DFT results

formula; space group; case; theory; remark; result
an extra K atom in amorphous Pd80Si20; -; relaxed from the largest voids, mean over sites; RPBE on r2SCAN geometries; "the same calculation in r2SCAN missed its lab check; a learned potential made the glass; single hops understate the barrier to diffusion"; energy barrier of the most facile single hop 1.23 eV
Ag at the Σ11 symmetric tilt grain boundary of bcc Mo with boundary plane (113) and tilt axis [1-10]; -; solute on the Mo site 1.1 Å away from the interface plane, boundary area of 0.99 nm² per solute atom; r²SCAN; this method missed its lab check; segregation energy relative to a substitutional site in bulk Mo (negative = favorable segregation) -0.56 eV
amorphous oxide with a metal composition of In:Ga:Zn = 2:3:1; -; "Zn atom (bonded to 4 O; 3.23 Å from the defect) at interstitial H (charge -1; as a hydroxyl; nearest metals Ga at 2.5 Å, In at 2.7 Å, Ga at 2.9 Å, In at 2.9 Å and Ga at 3.1 Å)"; r²SCAN; "such values missed their lab check; a learned potential made the glass; metals trap two of the electrons, and in HSE06 such forms are almost never as stable as charge +1"; "⁶⁷Zn quadrupole coupling C_Q (eQV_zz/h) 19.0 MHz; quadrupolar asymmetry parameter η_Q 0.13"
clean Ru(0001) single-crystal surface; -; ordered monolayer of the amine C18H39N (R-NH2 → RNH2*, R = octadecyl); BEEF-vdW on rev-vdW-DF2 geometries; "not checked against measurements; a small difference, which magnifies errors"; "reaction energy per additional molecule as coverage goes from 3.97 to 4.54 nm⁻² (negative if favourable) -0.3 eV; reaction energy per additional molecule as coverage goes from 4.54 to 5.29 nm⁻² (negative if favourable) -3.8 eV"
H interstitial near where pseudomorphic In0.5Ga0.5P meets the (001) face of GaAs; -; in In0.5Ga0.5P, 5.3 Å from interface 1, +1 charge state attached to 1 P, -1 charge state attached to 1 Ga; r²SCAN; "one site in one model; a metastable level in HSE06; its depth differs with its charge; the same calculation in HSE06 missed its lab check"; 0/-1 CTL relative to the GaAs VBM 0.32 eV
elemental silicon; -; Cr_{i}-Au_{Si} pair, charge -1, spin 2, about Cs symmetry, nucleus: Si with 3 Si at 2.34 to 2.36 Å, 1 Au at 2.48 Å and 1 Cr at 2.68 Å, 2.68 Å from the atom with the most spin, mean of 2 alike; DD-PBE0 on HSE06 geometries; sensitive to the k-mesh; net spin within the atom's Voronoi cell -0.061 electrons
amorphous InGaZnO4 with a surface OH density of 6.9 nm⁻²; -; band of the bend of OH bonded to Ga (one mode per cell) at the reacting site before the step O-H* + O-SiMe2(NMe2)* → (O)2SiMe2* + HNMe2 (earlier: SiMe2(NMe2)2 binds at O-H and loses NMe2 as HNMe2), cell area 1.2 nm²; PBEsol; "such values missed their lab check in r2SCAN+rVV10; one small patch, and a learned potential made the glass"; harm. freq. 833 cm-1
pristine TiN(100); -; Al atom (bonded to H and 2 C, and to N of the surface) of intact adsorbed AlHMe2, adsorbed at an areal density of 0.86/nm²; r2SCAN on r2SCAN+rVV10 geometries; -; "Bader charge on Al in the ground state 2.29 e; Q_Bader of Al (final state, incl. core-hole charge) 2.31 e; core-hole-induced increase in the adsorbate's Bader electron count (overestimates CT) 0.51"
shorted capacitor of polar (Pca21) Hf0.5Zr0.5O2 (001) on Ti-ended TiN(111) and under RuAl(110); -; 8 cation planes thick, ordered alloy, rock-salt TiN and CsCl-type RuAl strained to fit the film, abrupt single-domain model, polarization counted from cubic fluorite, polarized away from the top interface; PBEsol with a finer k-mesh on r2SCAN+rVV10 geometries; "the same calculation in HSE06 missed its lab check; the film became distorted at an interface"; "electron injection barrier at the electrode from which the polarization points away 1.30 eV; electron SBH at the interface on the head side of the polarization vector 0.28 eV; Schottky barrier for holes Φ_Bp (P away from the contact) 2.69 eV; hole barrier height for polarization directed toward the interface 3.71 eV"
AlCl2F* → AlClF* + Cl* over the clean Al-terminated D023-ZrAl3(110) surface; -; -; harmonic transition-state theory on r2SCAN+rVV10//rev-vdW-DF2; the same calculation in rev-vdW-DF2 missed its lab check on barriers; "log10 k_fwd (s⁻¹) at 200 °C 10.3; log10 k_fwd (s⁻¹) at 300 °C 10.7; log10 k_fwd (s⁻¹) at 400 °C 11.0; log₁₀(k_−1/s⁻¹), reverse step, per site with θ = 1 for each reacting adsorbate, T = 300 °C 11.3; log10 of the reactive sticking coefficient at 300 °C 0.0"
aluminium arsenide; F-43m; knocked-on aluminum atom, single 24.8 eV recoil event, 4 As nearest neighbours, 144-atom supercell at 0 K, initial velocity ~3° from [111] and 3° from the vector to one of those neighbours, aimed to miss the As atom 2.5 Å ahead by 0.1 Å; r2SCAN molecular dynamics; -; "kinetic energy of the primary knock-on atom at 37.09 fs 6.10 eV; kinetic energy of the primary knock-on atom at 54.31 fs 5.78 eV; kinetic energy of the primary knock-on atom at 81.99 fs 1.64 eV; kinetic energy of the primary knock-on atom at 122.46 fs 0.33 eV; kinetic energy of the primary knock-on atom at 180.34 fs 0.59 eV; kinetic energy of the primary knock-on atom at 272.87 fs 0.12 eV"
uncovered (111) face of copper; -; "Cu atom (in C10H14CuO4; bonded to 2 O and C, and to 3 Cu of the surface) of the adsorbed product of the step Cu(acac)2 → Cu(acac)* + acac*, adsorbed at an areal density of 1.14/nm²"; PBEsol ΔSCF on r2SCAN+rVV10 geometries; "its lab check passed, but had no case like this; the product may have lower forms; less sure for a transition metal in a compound"; "Cu 2p3/2 BE (vs. E_F, one-point calibration to experiment) 931.90 eV; Cu 2p3/2 CLS relative to the substrate component -0.91 eV"
metal-ferroelectric-metal stack of (111)-oriented Pca2_1 Hf0.5Zr0.5O2 and Pt(111) electrodes at zero bias; -; 6 cation planes thick, ordered alloy, fcc Pt strained to fit the film, abrupt single-domain model, polarization counted from cubic fluorite, with 1/2 N added for each outermost cation at its top interface, at the top electrode; LDA on r2SCAN+rVV10 geometries; "the same calculation in r2SCAN+rVV10 missed its lab check; an electrode reconstructed; includes any change in the interface's bonding"; Φ_n(P away from electrode) − Φ_n(P toward electrode) 0.69 eV
clean Si-Co-Si trilayer-terminated CoSi2(111); -; "I atom (bonded to Hf; one of 2 alike) of intact adsorbed HfI4, adsorbed at an areal density of 0.91/nm²"; PBEsol ΔSCF on r2SCAN+rVV10 geometries; "its lab check passed, but had no case like this; at best metastable, as a reacted form is lower"; I 3d5/2 BE (vs. E_F, one-point calibration to experiment) 619.39 eV
insertion reaction SnCl4 + SiHCl → Sn(SiHCl2)Cl3 in the gas phase; -; -; ωB97M-V//ωB97X-D3(BJ); -; "heat of reaction ΔH at 298 K -226.9 kJ/mol; Gibbs free energy of reaction at 100 °C and 1 bar -169.9 kJ/mol; Gibbs free energy of reaction at 200 °C and 1 bar -153.5 kJ/mol; Gibbs free energy of reaction at 300 °C and 1 bar -137.2 kJ/mol; Gibbs free energy of reaction at 400 °C and 1 bar -120.9 kJ/mol"
wurtzite (B4) ZnO with a bare (10-10) surface; -; "N atom (in FN; bonded to F, and to O of the surface) of reacted NF3 (split into FN (on O) and 2 × F (on Zn)), adsorbed at an areal density of 0.75/nm²"; r2SCAN+rVV10; other products may be lower; "r(N-F) 1.43 Å; nitrogen–oxygen bond distance to the surface 1.18 Å; height above the topmost non-hydrogen atom of the adsorbate-free surface 1.4 Å"
Cl at the coincidence interface of Ru(0001) with two sheets of graphene; -; one solute atom per 0.82 nm², matched at 13:16 surface cells, rotated by 13.9°, graphene strained by -1% and -1%; RPBE+D4; "the same calculation in r2SCAN missed its lab check; an idealized interface, with no sites tried inside the graphene; its dispersion energy is unsure; its electronic state is unsure"; Rice-Wang embrittlement energy per solute atom, signed negative for embrittlers and positive for cohesion enhancers, solute ending up on the Ru fracture surface -3.13 eV
one Cs atom on suspended single-layer 1H-WS2 with a vacancy cluster of one W plus its six nearest-neighbour S atoms; -; -; rev-vdW-DF2 on r2SCAN+rVV10 geometries; "the same calculation in r2SCAN+rVV10 missed its lab check; the empty opening is metastable"; "E_b at the lowest-energy site, relative to the free atom (positive = bound) 3.57 eV; energy at the penetration transition state, referenced to the free atom -1.90 eV; lowest-energy-site energy with respect to an adatom on the pristine monolayer -2.19 eV; transition-state energy of through-layer migration, adatom on the pristine layer as reference -0.52 eV"
hydrogen interstitial (H_i) in amorphous In-Ga oxide with In:Ga = 1:2; -; -; HISS; "a learned potential made the glass; the activation energy is too high, to judge by measurements"; inter-sample standard deviation of the long-range activation barrier for migration from the deepest site, charge state +1 0.23 eV
amorphous In-Ga-Zn oxide (In:Ga:Zn = 5:1:6); -; "O atom (bonded to 2 In and 2 Zn; 2.98 Å from the defect) at an O vacancy holding two H (charge +2; as one H on metal and a hydroxyl; the missing O was bonded to 4 Zn; nearest metals Zn at 1.9 Å, Zn at 1.9 Å, Zn at 2.0 Å, Zn at 2.0 Å and Ga at 3.6 Å)"; r²SCAN; "not checked against measurements; a learned potential made the glass; without the cell's charged background, about 0.2 eV higher per unit of positive charge; with the core hole its sign may differ"; "ΔE_B(O 1s, initial state) with respect to the pristine-film O average 0.17 eV; O 1s binding energy shift in the initial-state approximation, relative to the same atom without the defect 0.01 eV"
boron nitride; P6_3/mmc; layered hexagonal structure, (0001)[2-1-10] shear, other stresses relaxed; rev-vdW-DF2; the same calculation in r2SCAN+rVV10 missed its lab check; ideal shear strength (first maximum of the true stress) 0.36 GPa
non-crystalline In-Ga oxide of metal composition In:Ga = 2:1; -; "O atom (bonded to 2 In and 1 Ga; 3.80 Å from the defect) at interstitial H (charge -1; as H on metal; nearest metals In at 1.8 Å, In at 2.0 Å, Ga at 2.7 Å, In at 3.5 Å and In at 3.6 Å)"; r²SCAN; "such values missed their lab check; a learned potential made the glass; usually not the lowest form at this charge; includes a lasting rearrangement of the glass"; "¹⁷O quadrupole coupling constant (C_Q) 5.22 MHz; quadrupolar asymmetry parameter η_Q 0.27"
Mo(CO)6 on anatase TiO2(101) fluorinated to 5.2 nm⁻² terminal F plus 5.2 nm⁻² bridging F; -; not dissociated, surface concentration 0.86E14 cm-2; r2SCAN+rVV10; "not checked against measurements; the gap nearly closes, so it's sensitive to the cell and method"; E_ads (negative for stable adsorption) -0.51 eV
nickel monoaluminide; Pm-3m; vacancy-mediated La diffusion, substitutional on the Al site, paired with V_Al; r²SCAN; -; "q_Bader(La) at the transition state 0.97 e; magnetic moment of La at the transition state 0 Bohr magnetons; relaxation volume ΔV_rel at the transition state 19.1 Å^3; shortest La–Ni separation in the transition-state geometry 2.54 Å; shortest La–Al separation in the transition-state geometry 2.98 Å"
alpha-cristobalite SiO2 (101) surface carrying 4.9 × 10¹⁴ single silanols/cm²; -; "band of the bend of CH bonded to two C and Ru (mixed with the C-C stretch of CH bonded to two C and Ru; the 4th highest in wavenumber of 6 such; 2 modes per cell) at the reacting site after the step O-H* + RuCpEt(CO)2 → O-Ru(C5H5)(CO)2* + C2H6, cell area 1.6 nm²"; PBEsol; "not checked against measurements; the product may have lower forms"; IR band intensity per simulation cell (electric field along the surface normal) 13 km/mol
non-crystalline Ga-Zn oxide of metal composition Ga:Zn = 1:2; -; O atom (bonded to 4 Zn at 1.95 to 2.01 Å), pristine structure from quench run 7; r2SCAN with semicore states; "such values missed their lab check; a learned potential made the glass"; ¹⁷O quadrupole coupling constant (C_Q) 1.72 MHz
amorphous In-Ga-Zn oxide (In:Ga:Zn = 1:2:1); -; "O atom (bonded to 1 In and 2 Ga; 2.61 Å from the defect) at an O vacancy (charge +2; the missing O was bonded to 1 In, 1 Ga and 2 Zn; nearest metals Ga at 2.5 Å, In at 2.6 Å, Zn at 2.6 Å, Zn at 3.4 Å and Ga at 3.5 Å)"; LAK on r2SCAN geometries; "such values missed their lab check; a learned potential made the glass"; ¹⁷O quadrupole coupling constant (C_Q) 4.34 MHz
hydrogenated amorphous silicon, with 10% H (modelled as H12Si108); -; reaction Si-H + H2S → Si-SH + H2 of one molecule with one Si-H bond, at one 1.5 Å bond picked as typical, with the attacked Si bonded to 1 H and 3 Si, and the leaving H to 1 Si, at the transition state; r2SCAN+rVV10; a learned potential made the glass; "QTAIM charge of the attacked Si center 0.32 e; Bader effective charge of the departing H atom -0.29 e; atoms-in-molecules (AIM) net charge of the molecule's sulfur -0.46 e; AIM charge on the hydrogen atom being transferred 0.12 e"
gallium(III) nitride; -; Fe_{Ga}-As_{N} pair, charge +1, spin 2, about C3v symmetry, nucleus: As with 1 Fe at 2.30 Å and 3 Ga at 2.32 Å, part of the defect, 2.3 Å from the atom with the most spin; HSE06; may be spin-contaminated; "arsenic-75 quadrupolar coupling constant C_Q 267 MHz; electric field gradient asymmetry parameter 0.00; net spin within the atom's Voronoi cell -0.216 electrons; s-orbital spin population in the atom's PAW sphere 0.001 electrons; N_p↑ − N_p↓ in the atom's PAW sphere -0.143 electrons; N_d↑ − N_d↓ in the atom's PAW sphere 0.003 electrons"
praseodymium-doped tetragonal Hf0.5Zr0.5O2 (space group P42/nmc) with Pr on 12.5% of its cation sites and compensating vacancies on 3.12% of its O sites; -; σ = 0, single SQS configuration, Hf14Zr14Pr4O62; r2SCAN+rVV10; the tetragonal cell is distorted, and is tetragonal only on average; volume/cation 34.20 Å^3
Co(acac)3 adsorbed on Co/Si-terminated CoSi(100) precovered with 20.5 Co per nm²; -; 1.56 nm² cell, acac: acetylacetonate; r2SCAN+rVV10//rev-vdW-DF2; "the same calculation in rev-vdW-DF2 missed its lab check on clean surfaces; the energy of spin polarization is rev-vdW-DF2's; the slab's lower magnetic state isn't used"; adsorption energy (negative values indicate binding) -4.03 eV
elementary step RhCl(CO)2* → RhCl(CO)* + CO* on Rh(211) at an B precoverage of 10.3 nm⁻²; -; surface cell area 1.07 nm²; RPBE//rev-vdW-DF2; it may split as it lands; barrier height from the adsorbed reactant to the transition state 0.21 eV